Computed values

PBEsol ΔSCF on HSE06 geometries run on HfO2/SiO2 on Si(110), O atom (bonded to 2 Si at 1.57 to 1.59 Å with an angle of 161°; 2.3 Å from the defect's centre; 0.2 Å into the amorphous HfO2 from the SiO2/HfO2 interface nearest the channel's lower face) at interstitial H (charge -1; 0.3 Å into the amorphous HfO2 from the SiO2/HfO2 interface nearest the channel's lower face) in a stack (remark: atoms' shifts narrowly missed their lab check; one small model of the interface) finished: change in the same atom's O 1s binding energy on introducing the defect = -0.81 eV, O 1s ΔBE, initial-state part (with defect minus without, same atom) = -0.91 eV, final-state term of ΔEB(O 1s) relative to the same atom in the defect-free model = 0.10 eV
r²SCAN ΔSCF run on amorphous indium-zinc oxide (2:1 In:Zn), O atom (of a hydroxyl; neighbours Zn at 1.91 Å (which has 4 O), In at 2.29 Å (6 O); H at 0.974 Å; 0.97 Å from the defect) at an O vacancy holding two H (charge +2; as one H on metal and a hydroxyl; the missing O was bonded to 4 In; nearest metals In at 2.1 Å, In at 2.3 Å, In at 2.3 Å, In at 2.7 Å and Zn at 3.7 Å) (remark: a learned potential made the glass; without the cell's charged background, about 0.2 eV higher per unit of positive charge) finished: XPS chemical shift ΔEb of the O 1s level relative to its mean in the defect-free film = 1.31 eV
HSE06 ΔSCF run on amorphous SiO2 film on a β-Ga2O3(001) substrate, O atom (bonded to 3 Ga at 1.84 to 1.92 Å; 1.3 Å into the β-Ga2O3 from the interface) in a stack (remark: atoms' shifts narrowly missed their lab check; one small model of the interface) finished: ΔEB(O 1s) relative to the average inside β-Ga2O3 = 0.21 eV
HSE06 ΔSCF run on SiO2 on Si0.75Ge0.25(110) strained to Si, O atom (bonded to 2 Si at 1.62 to 1.66 Å with an angle of 142°; 3.3 Å from the defect's centre; 0.9 Å into the amorphous SiO2 from the interface) at a Si dangling bond (backed by three Si, a centre of the Pb family) (charge 0; spin moment 1 μB; 0.8 Å into the Si0.75Ge0.25 from the interface) in a stack (remark: atoms' shifts narrowly missed their lab check; one small model of the interface; the mean of any spin-split line) finished: change in the same atom's O 1s binding energy on introducing the defect = 0.00 eV
r²SCAN ΔSCF run on amorphous In-Ga oxide (In:Ga = 1:2), O atom (of a hydroxyl; neighbours Ga at 1.95 Å (which has 5 O), In at 2.21 Å (5 O); H at 0.985 Å; 0.98 Å from the defect) at interstitial H (charge -1; as a hydroxyl; nearest metals Ga at 2.4 Å, Ga at 2.6 Å, In at 2.6 Å, Ga at 2.7 Å and In at 3.0 Å) (remark: a learned potential made the glass; metals trap two of the electrons, and in HSE06 such forms are almost never as stable as charge +1; without the cell's charged background, about 0.2 eV higher per unit of positive charge) finished: XPS chemical shift ΔEb of the O 1s level relative to its mean in the defect-free film = 0.67 eV
PBEsol ΔSCF on HSE06 geometries run on amorphous HfO2 film on amorphous Al2O3, O atom (bonded to 3 Al at 1.76 to 1.79 Å; 4.6 Å from the defect's centre; 3.4 Å into the amorphous Al2O3 from the interface) at an O vacancy (charge 0; 5.1 Å into the amorphous Al2O3 from the interface) in a stack (remark: atoms' shifts narrowly missed their lab check; one small model of the interface) finished: O 1s chemical shift from the average binding energy in the bulk-like region of the amorphous Al2O3 in the absence of the defect = -0.18 eV, oxygen 1s chemical shift excluding final-state screening, referred to the average photoemission line inside the amorphous Al2O3 film without the defect = -0.46 eV, O 1s CLS, screening part (ref. mean line inside defect-free a-Al2O3) = 0.28 eV
HSE06 ΔSCF run on (0001) Al0.25Ga0.75N capped with Al2O3, O atom (bonded to 2 Al at 1.83 to 1.89 Å and 1 Ga at 1.91 Å; 2.5 Å from the defect's centre; 1.0 Å into the amorphous Al2O3 from the interface at the Ga face (0001) of Al0.25Ga0.75N) at an O vacancy (charge 0; 3.0 Å into the amorphous Al2O3 from the interface at the Ga face (0001) of Al0.25Ga0.75N) in a stack (remark: atoms' shifts narrowly missed their lab check; one small model of the interface; the glass has partly ordered) finished: O 1s chemical shift from the average binding energy in the bulk-like region of the amorphous Al2O3 in the absence of the defect = -0.91 eV
HSE06 ΔSCF run on monoclinic HfO2(001) on amorphous SiO2, O atom (bonded to 2 Si at 1.62 to 1.64 Å with an angle of 146°; 1.8 Å from the defect's centre; 2.6 Å into the amorphous SiO2 from the interface) at interstitial H (charge +1; 1.7 Å into the amorphous SiO2 from the interface) in a stack (remark: atoms' shifts narrowly missed their lab check; one small model of the interface; includes this model's interface dipole) finished: O 1s core-level shift relative to the mean binding energy inside the defect-free monoclinic HfO2 = 2.48 eV